monoclinic CsCrP₂Se₆S (space group C2) by r2SCAN+rVV10 -> field gradient Vzz (Cs) 6.98 ×10²¹ V/m², field gradient's asymmetry (Cs) 0.57, quadrupole coupling size (Cs) 0.579 MHz, highest NQR line (Cs) 0.120 MHz, field gradient Vzz (Cr) -0.52 ×10²¹ V/m², field gradient's asymmetry (Cr) 0.05
monoclinic RbAuPSeS₂ (space group C2/m) by r2SCAN+rVV10 -> field gradient Vzz (Se) 50.8 ×10²¹ V/m², field gradient's asymmetry (Se) 0.14, field gradient Vzz (S) 17.1 ×10²¹ V/m², field gradient's asymmetry (S) 0.94, quadrupole coupling size (S) 28.7 MHz, highest NQR line (S) 16.4 MHz
monoclinic KY₃Ag₂Se₆ (space group C2/m) by r2SCAN+rVV10 -> field gradient Vzz (K) 1.38 ×10²¹ V/m², field gradient's asymmetry (K) 0.43, quadrupole coupling size (K) 2.01 MHz, highest NQR line (K) 1.04 MHz, field gradient Vzz (Ag) 1.76 ×10²¹ V/m², field gradient's asymmetry (Ag) 0.01
Na3Ac2PuSe6 (space group C2/m) by r2SCAN+rVV10 -> field gradient Vzz (Ac) 9.51 ×10²¹ V/m², field gradient's asymmetry (Ac) 0.09
hexagonal Sc₃CuAl₃Sn₂ (space group P-62m) by r²SCAN -> field gradient Vzz (Sc) -0.44 ×10²¹ V/m², field gradient's asymmetry (Sc) 0.41, quadrupole coupling size (Sc) 2.35 MHz, highest NQR line (Sc) 0.495 MHz, field gradient Vzz (Cu) -1.79 ×10²¹ V/m², field gradient's asymmetry (Cu) 0.00
hexagonal ScFeP (space group P-62m) by r²SCAN -> field gradient Vzz (Sc) 0.68 ×10²¹ V/m², field gradient's asymmetry (Sc) 0.69, quadrupole coupling size (Sc) 3.60 MHz, highest NQR line (Sc) 0.733 MHz, field gradient Vzz (Fe) -2.98 ×10²¹ V/m², field gradient's asymmetry (Fe) 0.43
AgGaCl4 (space group I-4) by r2SCAN+rVV10 -> field gradient Vzz (Ag) 0.86 ×10²¹ V/m², field gradient's asymmetry (Ag) 0.00, field gradient Vzz (Ga) 0.72 ×10²¹ V/m², field gradient's asymmetry (Ga) 0.00, quadrupole coupling size (Ga) 3.00 MHz, highest NQR line (Ga) 1.50 MHz
triclinic Sr₈MgMn₆O₂₀ (space group P1) by r2SCAN+U -> field gradient Vzz (Mg) -1.27 ×10²¹ V/m², field gradient's asymmetry (Mg) 0.82, quadrupole coupling size (Mg) 6.13 MHz, highest NQR line (Mg) 1.67 MHz
rhombohedral K₆TeO₆ (space group R-3) by r²SCAN -> field gradient Vzz (O) 12.3 ×10²¹ V/m², field gradient's asymmetry (O) 0.08, quadrupole coupling size (O) 7.62 MHz, highest NQR line (O) 2.28 MHz
BaRhZnIn2 (space group P4/mmm) by r²SCAN -> field gradient Vzz (Zn) -12.0 ×10²¹ V/m², field gradient's asymmetry (Zn) 0.00, quadrupole coupling size (Zn) 35.5 MHz, highest NQR line (Zn) 10.7 MHz, field gradient Vzz (In) -29.2 ×10²¹ V/m², field gradient's asymmetry (In) 0.05
Ca5MgZn2 (space group I4/mcm) by r²SCAN -> field gradient Vzz (Mg) -0.30 ×10²¹ V/m², field gradient's asymmetry (Mg) 0.00, quadrupole coupling size (Mg) 1.43 MHz, highest NQR line (Mg) 0.430 MHz, field gradient Vzz (Zn) -2.79 ×10²¹ V/m², field gradient's asymmetry (Zn) 0.19
rhombohedral Al₃RhS₆ (space group R-3) by r²SCAN -> field gradient Vzz (Rh) -0.52 ×10²¹ V/m², field gradient's asymmetry (Rh) 0.00, field gradient Vzz (S) 8.44 ×10²¹ V/m², field gradient's asymmetry (S) 0.77, quadrupole coupling size (S) 14.2 MHz, highest NQR line (S) 7.75 MHz
orthorhombic ordered ScSb₀.₇₅As₀.₂₅ (space group Cmmm) by r²SCAN -> field gradient Vzz (As) -0.29 ×10²¹ V/m², field gradient's asymmetry (As) 0.45, quadrupole coupling size (As) 2.21 MHz, highest NQR line (As) 1.14 MHz
tetragonal MgHg₂CdS₄ (space group I-42m) by r2SCAN+rVV10 -> field gradient Vzz (S) -4.85 ×10²¹ V/m², field gradient's asymmetry (S) 0.62, quadrupole coupling size (S) 8.13 MHz, highest NQR line (S) 4.32 MHz
C13H13IO4S (space group P-1) by r2SCAN+rVV10 -> field gradient Vzz (S) -20.1 ×10²¹ V/m², field gradient's asymmetry (S) 0.24, quadrupole coupling size (S) 33.7 MHz, highest NQR line (S) 17.0 MHz, field gradient Vzz (I) 107 ×10²¹ V/m², field gradient's asymmetry (I) 0.06
Gd2Co2Hg (space group Cmmm) by r²SCAN -> field gradient Vzz (Gd) -7.77 ×10²¹ V/m², field gradient's asymmetry (Gd) 0.44, quadrupole coupling size (Gd) 239 MHz, highest NQR line (Gd) 123 MHz, field gradient Vzz (Co) -3.34 ×10²¹ V/m², field gradient's asymmetry (Co) 0.08
monoclinic Ta₂V₃W₆ (space group C2/m) by r²SCAN -> field gradient Vzz (Ta) -2.95 ×10²¹ V/m², field gradient's asymmetry (Ta) 0.62, quadrupole coupling size (Ta) 226 MHz, highest NQR line (Ta) 46.4 MHz
hexagonal BaSrIn₂Sn₂ (space group P6₃/mmc) by r²SCAN -> field gradient Vzz (Ba) 4.23 ×10²¹ V/m², field gradient's asymmetry (Ba) 0.00, quadrupole coupling size (Ba) 24.2 MHz, highest NQR line (Ba) 12.1 MHz, field gradient Vzz (Sr) 1.52 ×10²¹ V/m², field gradient's asymmetry (Sr) 0.00
orthorhombic MgMnVS₄ (space group Imm2) by r²SCAN -> field gradient Vzz (Mn) -1.11 ×10²¹ V/m², field gradient's asymmetry (Mn) 0.64, quadrupole coupling size (Mn) 8.88 MHz, highest NQR line (Mn) 2.50 MHz, field gradient Vzz (V) -2.05 ×10²¹ V/m², field gradient's asymmetry (V) 0.39
tetragonal TaNb₄V (space group P4/mmm) by r²SCAN -> field gradient Vzz (Ta) 4.02 ×10²¹ V/m², field gradient's asymmetry (Ta) 0.00, quadrupole coupling size (Ta) 308 MHz, highest NQR line (Ta) 66.0 MHz, field gradient Vzz (V) -0.87 ×10²¹ V/m², field gradient's asymmetry (V) 0.00
trigonal NaSnSbTe₃ (space group P3m1) by r2SCAN+rVV10 -> field gradient Vzz (Na) -0.121 ×10²¹ V/m², field gradient's asymmetry (Na) 0.00, quadrupole coupling size (Na) 0.303 MHz, highest NQR line (Na) 0.152 MHz, field gradient Vzz (Sn) -1.49 ×10²¹ V/m², field gradient's asymmetry (Sn) 0.00
trigonal K₃Hg₂CdF₉ (space group P-3m1) by r²SCAN -> field gradient Vzz (Cd) -2.92 ×10²¹ V/m², field gradient's asymmetry (Cd) 0.00
orthorhombic HoNiSi₂ (space group Cmcm) by r²SCAN -> field gradient Vzz (Ni) -0.42 ×10²¹ V/m², field gradient's asymmetry (Ni) 0.65, quadrupole coupling size (Ni) 1.64 MHz, highest NQR line (Ni) 0.877 MHz
Cs2KNp3S8 (space group R3m) by r2SCAN+rVV10 -> field gradient Vzz (K) -1.00 ×10²¹ V/m², field gradient's asymmetry (K) 0.18, quadrupole coupling size (K) 1.46 MHz, highest NQR line (K) 0.734 MHz